Computed values

Task: estimate the PBEsol + Boltzmann transport result for Heusler Ru2NbAl (remark: the same calculation in r2SCAN missed its lab check; it has a gap in HSE06, so may be no metal).
Answer: phonon-limited electrical resistivity at 295 K 27.3 uOhm cm, phonon-limited electrical resistivity at 373 K 34.4 uOhm cm and phonon-limited electrical resistivity at 673 K 56.1 uOhm cm

Q: What does rev-vdW-DF2 give for an ordered monolayer of the thiol C4H10S (R-SH → RS* + H*, R = butyl, H* on a surface anion) on bare m-ZrO2(-111) surface (areal density 2.25 nm⁻², 1-molecule supercell) (remark: not checked against measurements)?
A: The energy of reaction per attached molecule starting from the unfunctionalised substrate and the gas (negative if downhill) is -1.72 eV and the SAM formation energy per area vs the unfunctionalized surface and gas-phase precursor (favorable when negative) is -3.9 eV/nm².

Q: What does ωB97M-V/SMD//B3LYP-D4 with no outer waters give for [Zn(C3H2O4)(H2O)4] (solvent: water) (octahedral, singlet, ligand bound by 2 carboxyl O; ligand, in any protonation state: malonate)?
A: The Wiberg bond order between zinc and the coordinated carboxyl oxygen is 0.14, the lowest Zn–OH2 Wiberg bond index is 0.09 and the max. WBI(Zn–OH2) is 0.10.

Task: estimate the transition-state theory on optB88-vdW//r²SCAN+rVV10 result for the reaction [C2H3O2]* + Ru(dmbd)(CO)3 → [C2H3O2]Ru(dmbd)(CO)2* + CO (Ru(dmbd)(CO)3 = tricarbonyl(2,3-dimethylbutadiene)ruthenium) at a full inhibitor layer of acetic acid (bound by AcOH + OH* → C2H3O2* + H2O; 3.4 per nm²), less one molecule per cell, on a-SiO2 with an OH site density of 4.1 sites/nm² (at a gas pressure of 10 Pa, in a 1.45 nm² simulation cell) (remark: not checked against measurements; one patch of a glass that a learned potential made; the slab has a lower form; with estimated vibrations).
Answer: −k_B d ln k_des/d(1/T) of the gaseous product at 250 °C 0.23 eV and decadic logarithm of the rate constant for release of the gaseous product from the surface in s⁻¹ at 250 °C 10.6

Task: estimate the r2SCAN meta-GGA result for an O vacancy (charge +1; the missing O was bonded to 1 In, 1 Ga and 1 Zn; nearest metals Ga at 1.6 Å, Zn at 2.4 Å, In at 3.3 Å, Zn at 3.3 Å and Zn at 3.4 Å) in low-density a-InGaZnO4 (ρ = 5.24 g/cm³) (remark: not checked against measurements; a learned potential made the glass; this form is never the stable one in HSE06).
Answer: overall ESR hyperfine broadening from In, Ga and H nuclei (standard deviation σ) 100.5 mT, root-mean-square width of the entire electron spin resonance spectrum arising from indium, gallium and hydrogen hyperfine interactions (neglecting the nucleus that broadens it most) 9.9 mT and PR_spin (fraction of cell, ≈170 atoms) 0.029

Q: What does transition-state theory on rev-vdW-DF2//r²SCAN+rVV10 give for the reaction O-[C5H13O2Si]* + MoO2Cl2 → O-MoOCl2(O[C5H13O2Si])* at a full inhibitor layer of trimethoxy(propyl)silane (bound by Si(nPr)(OMe)3 + H* → SiC5H13O2* + CH4O; 2.5 per nm²) on a-HfO2 with an OH site density of 6.7 sites/nm² (at a gas pressure of 10 Pa, in a 1.19 nm² simulation cell) (remark: not checked against measurements; an unconfirmed saddle; one patch of a glass that a learned potential made; the product can fall back, so it assumes a further step that takes 1 s; with estimated vibrations)?
A: The log10 of the net turnover frequency in s⁻¹ at 250 °C, neglecting competing reactions is -13.4, the log10 of the net turnover frequency in s⁻¹ at 400 °C, neglecting competing reactions is -13.5 and the log10 of the net turnover frequency in s⁻¹ at 550 °C, neglecting competing reactions is -13.5.

Task: estimate the HSE06-D3(BJ)//r²SCAN+rVV10 result for the etch step *TiCl2 + *O + HF(g) + H2O(g) → *TiCl2-F + *O-H + H2O(g) (HF splitting its H-F bond over TiCl2 and O, with H2O as the proton's relay) on chlorinated rutile TiO2(110) surface with 2.6 terminal and 2.6 bridging Cl atoms per nm² (initial bond lengths of one Ti at the site: Ti–O 1.83, 1.84, 1.96, 2.01 Å and Ti–Cl 2.47, 2.50 Å, 1.15 nm² cell) (remark: not checked against measurements; a barrierless path may exist; a higher saddle may lie on the way; includes the strain of a crowded layer; sensitive to the slab's thickness; the barrier may be largely the molecule's release from another site; the saddle covers only a later part of the step).
Answer: ΔE‡ relative to the adsorbed state 1.15 eV and transition state energy with respect to the separated reactants -0.97 eV

Q: What does CCSD(T)//ωB97X-D3(BJ) give for the gas-phase dissociative electron attachment e⁻ + EtCHO → C2H5 + HCO⁻ (parent molecule: propanal) (remark: not checked against measurements)?
A: The 0 K thermochemical threshold energy is 3.22 eV.

Task: estimate the DD-r²SCAN result for the Fe_i defect in beta-Si3N4 (total spin moment of 4 μB in the +2 charge state and 3 μB in the +1 charge state) (remark: such values missed their lab check).
Answer: spectral width of the emission at T = 0 K (e⁻ capture, initial q = +2) 0.56 eV and emission FWHM at 0 K for hole capture in charge state +1 0.57 eV

Task: estimate the rev-vdW-DF2 result for the decomposition of surface-bound MoO2Cl2 to surface-bound MoOCl2 and O on Mo(321) with 10.8 coadsorbed H atoms per nm² (simulation cell of 1.11 nm² in the surface plane) (remark: the layer rearranges into a higher form than its reference, and a lower one may exist).
Answer: Mo–O distance in the transition state, breaking bond 2.44 Å, ν_imag of the transition state (magnitude, slab frozen) 128 cm⁻¹, net Bader charge of the adsorbate at the transition state -2.31 e and ΔZPE‡ (forward) -0.03 eV

Task: estimate the r²SCAN+rVV10 result for barium-doped ZrO2 in the polar Pca2_1 phase, Ba on 3.12% of cation sites with compensating V_O on 1.56% of O sites ((111) film, equibiaxial strain 0%, one SQS realization, cell contents Zr31BaO63) (remark: not checked against measurements).
Answer: a 5.291 Å, lattice constant b 5.063 Å and c lattice parameter 5.106 Å

Task: estimate the HSE06-D3(BJ)//r²SCAN+rVV10 result for the reaction SiH2CH3* + H* → SiH2* + CH4(g) (elimination from an adsorbed fragment; the group's CH3 leaves with the other site's H) at neighbouring atoms of two dimers in one row (Si-SiH2CH3 and Si-H) on otherwise H-covered Si(001)-2×1 (2.36 nm² cell) (remark: not checked against measurements; the path's product lies well above the lowest).
Answer: reverse reaction barrier relative to the adsorbed product state 0.43 eV